Crystal; Symmetry; Method; Remark; Result
trigonal Ba2 Cu3 Ni1 Si2; P3m1; r²SCAN; -; "reflectance at 450 nm 34 %; reflectance at 550 nm 51 %; reflectance at 633 nm 58 %; reflectance at 650 nm 58 %"
rhombohedral Ga1 In8 Sn6; R-3; r²SCAN; -; "volume-normalized absorption cross section of a small nanosphere in water (400–700 nm) 5.7 μm²/μm³; volume-normalized absorption cross section of a small nanosphere in water (700–1350 nm) 1.5 μm²/μm³"
orthorhombic Cs1 F6 Mg1 Rh1; Imma; r²SCAN; -; "effective mass of holes in the a direction 2.2 m0; hole eff. mass (b direction) 44 m0"
tetragonal Ca4 In2 O1; I4_1/amd; r²SCAN; -; "−ε′/ε″ (633 nm) 0.01; solar absorptance αs (opaque) 50 %; luminous transmittance of a 10 nm thick film 30 %; bandwidth of hyperbolic dispersion 0.00 eV; mean imaginary part of the interband dielectric function from 800 to 2500 nm 17"
monoclinic Na2 Pa1 S6 Sm2; C2/m; r2SCAN+rVV10; -; electron effective mass 0.93 m0
TiVO4; Cm; HSE06; -; calculated VBM–CBM gap 2.50 eV
monoclinic Bi1 Se4 Y5; C2/m; r2SCAN+rVV10; metallic, and in good metals electrons carry most of the heat; "Pugh's ductility index (B/G) 2.05; longitudinal sound velocity 4.51 km/s; transverse elastic wave velocity vt 2.45 km/s; mean sound velocity vm 2.74 km/s; Debye temp. 278 K; minimum phonon thermal conductivity 0.61 W m⁻¹ K⁻¹"
Ra2ZnF6; I4/mmm; r²SCAN; -; "electric field gradient (EFG) Vzz at radium nuclei 0.72 ×10²¹ V/m²; EFG asymmetry (Ra) 0.00; electric field gradient (EFG) Vzz at zinc nuclei -6.81 ×10²¹ V/m²; EFG asymmetry (Zn) 0.00; absolute value of eQV_zz/h at the zinc nucleus 20.1 MHz; highest ν_NQR(Zn) 6.03 MHz"
triclinic Mg1 Mn5 O24 P6 Ti1; P1; r2SCAN+U; -; "absolute value of eQV_zz/h at the titanium nucleus 6.25 MHz; highest ν_NQR(Ti) 1.26 MHz"
cubic Co1 Mn1 Ru1 Zn1; F-43m; r²SCAN; -; electronic density of states at the Fermi level N(EF) 0.82 per eV per atom
triclinic Br8 Li2 Na1 Pu1; P-1; r2SCAN+rVV10; -; "minimum lithium–bromine bond distance d_min 2.45 Å; minimum plutonium–bromine bond distance d_min 2.66 Å; minimum sodium–bromine bond distance d_min 2.84 Å"
orthorhombic Cu1 Ge4 K3; Pmmn; r2SCAN shifted to the HSE06 gap; -; "calculated onset–gap separation (E_onset − E_gap) 0.39 eV; direct absorption edge (α = 10 μm⁻¹) 1.81 eV; limiting efficiency of a 0.5-micrometre-thick solar cell based on the direct absorption spectrum 20.7 %"
FeCo5Al6; Cmmm; r²SCAN; -; "elastic stiffness C11 402 GPa; elastic stiffness C12 75.3 GPa; elastic stiffness C13 114 GPa; elastic stiffness C22 402 GPa; elastic stiffness C23 115 GPa; elastic stiffness C33 360 GPa"
monoclinic C12H12CdN10O2; P2_1/c; r2SCAN+rVV10; -; "effective mass of holes at 15° to the bc-plane normal 1.9 m0; hole eff. mass (b direction) 2.9 m0"
monoclinic Mo4 Ti1 V1; C2/m; r²SCAN; -; "volume-normalized absorption cross section of a small nanosphere in water (400–700 nm) 10 μm²/μm³; volume-normalized absorption cross section of a small nanosphere in water (700–1350 nm) 3.7 μm²/μm³"
monoclinic Li1 Na1 O4 Zn3; Cm; r²SCAN; -; formation energy per atom -1.67 eV per atom
trigonal F9 Mg1 Ni2 Rb3; P-3m1; r2SCAN+U; -; "minimum magnesium–fluorine bond distance d_min 2.02 Å; minimum nickel–fluorine bond distance d_min 2.04 Å; minimum rubidium–fluorine bond distance d_min 2.86 Å"
tetragonal Au2 Ba1 Bi2; I4/mmm; r2SCAN+rVV10; -; mean atomic volume 28.5 Å³/atom
rhombohedral Cu3 La1 S3; R-3; r²SCAN; -; electron effective mass 0.88 m0
tetragonal Al6 Ba1 Zn2; P4/mmm; r²SCAN; -; "CIELAB lightness L* 91; a* 0.00; b* value -1; CIELAB chroma C* 1"
orthorhombic Ba6 Mn5 O1 S15; C222_1; HSE06; -; calculated lowest direct bandgap 0.59 eV
cubic Ni4 Pt1 Sc1; F-43m; r²SCAN; -; "CIELAB lightness L* 81; a* 1; b* value 3; CIELAB chroma C* 3"
monoclinic C1 In1 Na2 O7 P1; P2_1/m; r²SCAN; -; "elastic stiffness C44 11.4 GPa; elastic stiffness C55 14.1 GPa; elastic stiffness C66 13.1 GPa; elastic stiffness C15 -8.0 GPa; elastic stiffness C25 -7.1 GPa; elastic stiffness C35 -12.2 GPa"
monoclinic Li1 Mn3 O8 Zn2; C2/m; r2SCAN+U; -; "me* (2° from c*) 0.59 m0; conduction-band effective mass at 2° from the a axis 0.70 m0; effective electron mass in the b direction 0.84 m0"
monoclinic La1 Pu2 Te6 Tl3; C2/m; r2SCAN+rVV10; -; magnetic moment 0.00 Bohr magnetons per atom
monoclinic Co3TeO6 (tricobalt tellurate); C2/c; r2SCAN+U; -; "occupation n_3d per Co atom 7.2; occupied Co 3d band centre relative to the VBM -2.70 eV; occupation n_5s per Te atom 0.7; occupied Te 5s band centre relative to the VBM -10.50 eV; occupation n_5p per Te atom 1.2; occupied Te 5p band centre relative to the VBM -6.44 eV"
Mn3Fe4; I4/mmm; r²SCAN; -; "Re(ε) at 633 nm -1.4; dielectric loss factor ε″ at 633 nm wavelength 29"
cubic Ag1 In1 Sr2; Fm-3m; r²SCAN; -; "interband contribution to ε2 at 3 eV 6.4; interband contribution to ε2 at 5 eV 5.2"
monoclinic B1 O12 S3 Y1; C2/c; r²SCAN; -; "distance to the convex hull 0.0 meV per atom; atomization energy per atom 5.13 eV per atom; D_calc 3.04 g/cc"
monoclinic Cs3 K1 O5 Sb2; Cm; r2SCAN+rVV10; -; formation energy per atom -1.69 eV per atom
tetragonal Ag1 Cl6 Cs2 Ni1; I4/mmm; r2SCAN+U+rVV10; -; "Ag-4d N(EF) per eV per Ag atom 0.18; Ni-3d N(EF) per eV per Ni atom 0.024; Cl-3p N(EF) per eV per Cl atom 0.070"
monoclinic Li3 S6 Sc2 Ti1; C2/m; r2SCAN shifted to the HSE06 gap; -; "calculated onset–gap separation (E_onset − E_gap) 0.11 eV; direct absorption edge (α = 10 μm⁻¹) 2.78 eV; direct-transition absorption coefficient α(589 nm) 3.4 per μm; limiting efficiency of a 0.5-micrometre-thick solar cell based on the direct absorption spectrum 21.8 %"